First-principles data

formula & symmetry & method & bulk modulus B [GPa] \\
\hline
ordered Hf$_{0.5}$Zr$_{0.5}$NiSn & R3m & PET-OMat-S (machine-learned potential) & 121 \\